DFT results

Task: estimate the r2SCAN+rVV10 result for HfZr2TaSe8 (P2/m).
Answer: near-Fermi-level density of states (DOS, window half-width ≈ 0.4 eV) 0.290 states/eV per atom

Q: What does LDA give for CuClI (P1) (P1 order with 50% unlike pairs)?
A: The near-Fermi-level density of states (DOS, window half-width ≈ 0.4 eV) is 0.563 states/eV per atom.

Task: estimate the r2SCAN result for Ti3Fe3CN5 (P3m1) (on the lattice of Ti3Al3CN5).
Answer: near-Fermi-level density of states (DOS, window half-width ≈ 0.4 eV) 0.515 states/eV per atom, DOS spin polarization near E_F -53.55 % and maximum site-projected spin moment 3.597 μB

Q: What does rev-vdW-DF2+SOC give for 4Hc-TaSe2?
A: The near-Fermi-level density of states (DOS, window half-width ≈ 0.4 eV) is 0.660 states/eV per atom.

Q: What does HSE06 give for InSnCu2 (P-3m1) (P-3m1 order with 25% unlike pairs)?
A: The near-Fermi-level density of states (DOS, window half-width ≈ 0.4 eV) is 0.302 states/eV per atom.

Task: estimate the r2SCAN result for TaHf7N4 (P3m1) (+1.6% biaxial strain in the (0001) plane).
Answer: near-Fermi-level density of states (DOS, window half-width ≈ 0.4 eV) 0.516 states/eV per atom, E_strained − E_unstrained 9.935 meV per atom and half-trace of the in-plane stress tensor (compression negative) 6.466 GPa

Q: What does vdW-DF-cx give for Mo3InO9 (P6mm) (+3.6% uniaxial strain along [0001], other dimensions held)?
A: The near-Fermi-level density of states (DOS, window half-width ≈ 0.4 eV) is 0.321 states/eV per atom, the DOS spin polarization near E_F is 10.33 % and the maximum site-projected spin moment is 0.148 μB.

Q: What does WC give for ordered ScTe0.75Se0.25 (Pm-3m) (Imma order with 50% unlike pairs)?
A: The near-Fermi-level density of states (DOS, window half-width ≈ 0.4 eV) is 0.854 states/eV per atom.

Q: What does LDA give for HoSe (I4/mmm)?
A: The near-Fermi-level density of states (DOS, window half-width ≈ 0.4 eV) is 4.817 states/eV per atom and the maximum site-projected spin moment is 3.403 μB.

Q: What does r2SCAN give for Sc6Fe3Zn3BC2 (C2/m)?
A: The near-Fermi-level density of states (DOS, window half-width ≈ 0.4 eV) is 0.423 states/eV per atom.

Task: estimate the r2SCAN result for ordered Al0.5In0.5 (Pmma).
Answer: near-Fermi-level density of states (DOS, window half-width ≈ 0.4 eV) 0.437 states/eV per atom

Q: What does PBEsol give for In4Al2N3As3 (P3m1)?
A: The near-Fermi-level density of states (DOS, window half-width ≈ 0.4 eV) is 0.135 states/eV per atom.

Task: estimate the LDA result for Sc6TeSe4 (C2/m).
Answer: near-Fermi-level density of states (DOS, window half-width ≈ 0.4 eV) 0.698 states/eV per atom

Q: What does vdW-DF give for Ba5SrLa2In8 (I4/mmm) (-1% biaxial strain in the (100) plane)?
A: The near-Fermi-level density of states (DOS, window half-width ≈ 0.4 eV) is 0.723 states/eV per atom.

Task: estimate the LDA+SOC result for FeSn2 (Fddd).
Answer: near-Fermi-level density of states (DOS, window half-width ≈ 0.4 eV) 0.811 states/eV per atom, maximum site-projected spin moment 1.854 μB and maximum magnitude of the site-projected orbital moment 0.082 μB
Measurements on FeSn2 (tetragonal, I4/mcm) find an ordered moment of 1.6 μB (for Fe, neutron diffraction).

Q: What does r2SCAN give for Sc6AgTeSe (P-62m)?
A: The near-Fermi-level density of states (DOS, window half-width ≈ 0.4 eV) is 0.970 states/eV per atom.

Task: estimate the LDA result for MnB2 (P6/mmm) (+2.4% uniaxial strain along [0001], other dimensions held).
Answer: near-Fermi-level density of states (DOS, window half-width ≈ 0.4 eV) 0.315 states/eV per atom, maximum site-projected spin moment 2.001 μB, magnetocrystalline anisotropy K per atom (K > 0 for an easy axis) -0.030 meV per atom, magnetocrystalline anisotropy energy density (positive for an easy axis) -0.664 MJ/m³, m_L (most magnetic element) 0.006 μB and E_strained − E_unstrained 4.619 meV per atom
In the lab, unstrained MnB2 (P6/mmm) shows an ordered moment of 2.6 μB (for Mn, 77 K).

Q: What does r2SCAN give for Rh4Ni3PtGe4 (P-43m) (at 12 GPa)?
A: The near-Fermi-level density of states (DOS, window half-width ≈ 0.4 eV) is 0.403 states/eV per atom.

Task: estimate the r2SCAN+rVV10 result for TaSnTeS2Se (Cm).
Answer: near-Fermi-level density of states (DOS, window half-width ≈ 0.4 eV) 0.316 states/eV per atom

Q: What does r2SCAN give for ordered Ir2Si0.5Ge0.5 (Pmn2_1) (on the lattice of Co4SiGe)?
A: The near-Fermi-level density of states (DOS, window half-width ≈ 0.4 eV) is 0.332 states/eV per atom, the isotropic shear modulus μ (Hill approximation) is 283.9 GPa, the E_Hill is 764.1 GPa, the Poisson's ratio (Hill) is 0.346, the speed of sound (longitudinal, polycrystalline) is 7.385 km s⁻¹ and the isotropic aggregate V_S is 3.585 km s⁻¹.

Q: What does PBEsol+SOC give for Mg2CrN3 (C2/c)?
A: The near-Fermi-level density of states (DOS, window half-width ≈ 0.4 eV) is 0.265 states/eV per atom, the maximum site-projected spin moment is 1.093 μB and the maximum magnitude of the site-projected orbital moment is 0.018 μB.

Task: estimate the r2SCAN result for FePbGe (P4_2/mcm).
Answer: near-Fermi-level density of states (DOS, window half-width ≈ 0.4 eV) 0.563 states/eV per atom, DOS spin polarization near E_F -30.58 %, maximum site-projected spin moment 2.825 μB and energy relative to the Ima2 ordering 3.274 meV per atom

Q: What does r2SCAN give for MnAu9Co2 (P4/mmm)?
A: The near-Fermi-level density of states (DOS, window half-width ≈ 0.4 eV) is 0.618 states/eV per atom, the DOS spin polarization near E_F is -61.42 % and the maximum site-projected spin moment is 4.288 μB.

Task: estimate the PBEsol result for Ti4GeN2 (Cmcm) (+1.5% uniaxial strain along [100]).
Answer: near-Fermi-level density of states (DOS, window half-width ≈ 0.4 eV) 0.477 states/eV per atom